Computed values

compound, space group, case, functional, remark, result
ordered Hf0.5Zr0.5O2, Pc, "interstitial H atom next to F on the O site, at an O site coordinated by 1 Hf and 2 Zr (mean distance 2.11 Å), magnetic moment 0 μB in charge state +2 and 1 μB in charge state +1", HISS, one charge is never the lowest (negative U); the pair isn't bound at some charges; from an extrapolated curve; such values missed their lab check, "Franck–Condon energy E_FC in final charge state +1, from the ground-state geometry of initial charge state +2 0.88 eV; Huang–Rhys factor in charge state +1, starting from the geometry of charge state +2 17"
clean CoSi2(111) with the surface stacking sequence Si/Co/Si, -, "reacted HfI4 (split into HfI3 (on Co and Si) and I (on Co and Si)), adsorbate coverage of 0.91 per nm²", r2SCAN on r2SCAN+rVV10 geometries, other products may be lower, work function with the adsorbate present 5.02 eV
hydroxylated α-cristobalite SiO2(101) with 4.9 single silanols per nm², -, "reaction O-SiHMe2* + O3 → O-SiHMe(OOOMe)* (oxidant's insertion; following O-H* + SiH2Me2 → O-SiHMe2* + H2; the grafted Si is bonded to one O of the surface), cell cross-section 1.63 nm² parallel to the surface", RPBE//r2SCAN+rVV10, not checked against measurements; a lower path may exist; a spin crossing wasn't calculated; one determinant describes ozone poorly; other bonds change too, "activation energy from the adsorbed state 1.00 eV; saddle-point energy relative to the separated reactants 1.09 eV; barrier for the reverse reaction 3.24 eV; E_a,overall (largest energy increase from any state to a later one) 1.09 eV"
HfO2, Pca21, "Ti on Hf's site next to interstitial H, charge 0, C1 symmetry, local vibrational mode: the highest of 3, mainly a stretch of O-H", r2SCAN meta-GGA, -, change in harmonic wavenumber upon deuteration at the defect's H site -988.6 cm-1; harmonic isotopic frequency ratio ω_H/ω_D (D substituted for the H atom of the defect) 1.375; change in harmonic vibrational frequency on ¹⁸O labelling of one ¹⁶O lying 0.97 Å from the H of the defect -11.3 cm-1
ALD surface step HI* + F* → HF* + I* on Ir(111) with 13.6 nm⁻² of preadsorbed F, -, 1.03 nm² of surface per periodic cell, r2SCAN+rVV10//rev-vdW-DF2, "the same calculation in rev-vdW-DF2 missed its lab check on clean surfaces' barriers; an adsorbed state may be short-lived; the path may rise further; only an estimate, as no saddle converged; the top lies below the separated reactants or products", activation energy relative to the separately adsorbed reactants -0.11 eV
zinc-blende GaAs, F-43m, "C on As's site next to a vacancy of Ga, net spin 2 μB at charge -2 and 1 μB at charge -3", HSE06 + one-dimensional multiphonon theory, "the pair isn't bound at some charges; other routes probably dominate; such values missed their lab check badly, and real capture can be far faster", "direct nonradiative multiphonon electron capture cross section at T = 300 K, initial charge state -2 2.6e-20 cm²; direct nonradiative multiphonon electron capture cross section at T = 150 K, initial charge state -2 2.2e-22 cm²; direct nonradiative multiphonon electron capture cross section at T = 450 K, initial charge state -2 1.8e-19 cm²; electron capture coefficient C_n at 300 K by direct multiphonon capture, initial charge state -2 1.2e-12 cm³/s; E_σ for electron capture near 300 K, initial charge state q = -2 0.15 eV"
a-In-Ga-O (cation ratio In:Ga = 2:1), -, "O atom (neighbours In at 2.07 Å (which has 5 O), In at 2.07 Å (5 O), In at 2.09 Å (6 O)), defect-free, melt-quenched sample 6", LAK ΔSCF on r2SCAN geometries, not checked against measurements; a learned potential made the glass, XPS chemical shift ΔE_b of the O 1s level relative to its mean in the defect-free film -0.45 eV
Mo (molybdenum), Im-3m, "Mg_Mo + N_i defect complex, 108-site supercell, pair separation 2.25 Å, 4 common host neighbors, N coordinated by 5 Mo", r2SCAN meta-GGA, -, relaxation volume change ΔV_rel on pairing 0.2 Å³; maximum displacement d_max of the host atoms 0.35 Å; Bader charge on Mg 1.53 e; minimum Mg-Mo distance 2.80 Å; off-center displacement of Mg 0.06 Å; Bader charge on N -1.56 e
sapphire (aluminum(III) oxide), -, "missing O atom next to Y on the Al site, charge +1, spin 1/2, about C1 symmetry, nucleus: Al with 5 O at 1.79 to 1.98 Å, 2.94 Å from the atom with the most spin", HSE06 hybrid DFT, -, quadrupole coupling constant C_Q(²⁷Al) 4.39 MHz; asymmetry parameter η 0.61; Voronoi spin population of the atom 0.136 electrons; s-orbital spin population in the atom's PAW sphere 0.006 electrons; N_p↑ − N_p↓ in the atom's PAW sphere 0.015 electrons; N_d↑ − N_d↓ in the atom's PAW sphere 0.010 electrons
GaN (gallium mononitride), -, "Sn on the Ga site next to Mn on the Ga site, charge +1, spin 2, about C1 symmetry, nucleus: Ga with 4 N at 1.94 to 1.95 Å, 3.11 Å from the atom with the most spin", HSE06 hybrid DFT, the isotropic part lacks core polarization, Fermi contact term for ⁶⁹Ga 14.4 MHz; axial hyperfine coupling constant b of ⁶⁹Ga (with A∥ = a + 2b) 0.95 MHz
hexagonal lanthanum sesquioxide, -, "O self-interstitial next to Zr on the La site, charge 0, spin 1/2, about Cs symmetry, nucleus: La with 8 O at 2.38 to 2.98 Å, 2.98 Å from the atom with the most spin, mean of 2 alike", PBEsol on HSE06 geometries, this charge is never the stable one, Voronoi spin population of the atom -0.007 electrons
CH3CNCH2* → CH3CN* + CH2* on the Ni/Si-terminated NiSi(010) surface (b < a < c), -, -, harmonic transition-state theory on RPBE//rev-vdW-DF2, -, "base-10 logarithm of the forward reaction rate constant in s⁻¹ at 200 °C 4.1; base-10 logarithm of the forward reaction rate constant in s⁻¹ at 300 °C 5.9; base-10 logarithm of the forward reaction rate constant in s⁻¹ at 400 °C 7.2; log10(k_rev/s⁻¹) at 300 °C, per site at unit coverages -1.5"